orthorhombic Sr3Ca4Sn3N2 [Cmmm] by DFT-r2SCAN => states at the Fermi level per eV per atom of its element (Sr 4d) 0.067, states at the Fermi level per eV per atom of its element (Ca 3d) 0.056, states at the Fermi level per eV per atom of its element (Sn 5s) 0.032, states at the Fermi level per eV per atom of its element (Sn 5p) 0.23, states at the Fermi level per eV per atom of its element (N 2p) 0.028
La2RuCuZn [P21/m] by DFT-r2SCAN => states at the Fermi level per eV per atom of its element (La 5d) 0.82, states at the Fermi level per eV per atom of its element (La 4f) 0.078, states at the Fermi level per eV per atom of its element (Ru 4d) 0.46, states at the Fermi level per eV per atom of its element (Cu 3d) 0.11, states at the Fermi level per eV per atom of its element (Zn 3d) 0.008
orthorhombic CrFe4 [Fmmm] by DFT-r2SCAN => states at the Fermi level per eV per atom of its element (Cr 3d) 0.94, states at the Fermi level per eV per atom of its element (Fe 3d) 0.50
orthorhombic Hf3AlN [Cmcm] by DFT-r2SCAN => states at the Fermi level per eV per atom of its element (Hf 5d) 0.65, states at the Fermi level per eV per atom of its element (Al 3p) 0.15, states at the Fermi level per eV per atom of its element (N 2p) 0.053
tetragonal LaAu2Sn2 [I4/mmm] by DFT-r2SCAN => states at the Fermi level per eV per atom of its element (La 5d) 0.41, states at the Fermi level per eV per atom of its element (La 4f) 0.086, states at the Fermi level per eV per atom of its element (Au 5d) 0.074, states at the Fermi level per eV per atom of its element (Sn 5s) 0.068, states at the Fermi level per eV per atom of its element (Sn 5p) 0.29
hexagonal BaSnSb [P-6m2] by r²SCAN+rVV10 => states at the Fermi level per eV per atom of its element (Ba 5d) 0.35, states at the Fermi level per eV per atom of its element (Sn 5s) 0.078, states at the Fermi level per eV per atom of its element (Sn 5p) 0.50, states at the Fermi level per eV per atom of its element (Sb 5s) 0.050, states at the Fermi level per eV per atom of its element (Sb 5p) 0.31
hexagonal BaSr2Ga2Al3 [P6_3/mmc] by DFT-r2SCAN => states at the Fermi level per eV per atom of its element (Ba 5d) 0.16, states at the Fermi level per eV per atom of its element (Sr 4d) 0.43, states at the Fermi level per eV per atom of its element (Ga 4s) 0.018, states at the Fermi level per eV per atom of its element (Ga 4p) 0.37, states at the Fermi level per eV per atom of its element (Al 3p) 0.25
cubic Hf2Rh6B [Fm-3m] by DFT-r2SCAN => states at the Fermi level per eV per atom of its element (Hf 5d) 0.12, states at the Fermi level per eV per atom of its element (Rh 4d) 0.81, states at the Fermi level per eV per atom of its element (B 2p) 0.076
rhombohedral ScAuAl4Ge2 [R-3m] by DFT-r2SCAN => states at the Fermi level per eV per atom of its element (Sc 3d) 0.63, states at the Fermi level per eV per atom of its element (Au 5d) 0.024, states at the Fermi level per eV per atom of its element (Al 3p) 0.12, states at the Fermi level per eV per atom of its element (Ge 4s) 0.015, states at the Fermi level per eV per atom of its element (Ge 4p) 0.11
orthorhombic Ni5RuZn6 [Cmmm] by DFT-r2SCAN => states at the Fermi level per eV per atom of its element (Ni 3d) 0.36, states at the Fermi level per eV per atom of its element (Ru 4d) 0.70, states at the Fermi level per eV per atom of its element (Zn 3d) 0.013
Au3Ge2Bi2 [C2/m] by r²SCAN+rVV10 => states at the Fermi level per eV per atom of its element (Au 5d) 0.10, states at the Fermi level per eV per atom of its element (Ge 4s) 0.081, states at the Fermi level per eV per atom of its element (Ge 4p) 0.37, states at the Fermi level per eV per atom of its element (Bi 6s) 0.017, states at the Fermi level per eV per atom of its element (Bi 6p) 0.54
hexagonal LaPdP [P6_3/mmc] by DFT-r2SCAN => states at the Fermi level per eV per atom of its element (La 5d) 0.28, states at the Fermi level per eV per atom of its element (La 4f) 0.029, states at the Fermi level per eV per atom of its element (Pd 4d) 0.036, states at the Fermi level per eV per atom of its element (P 3p) 0.071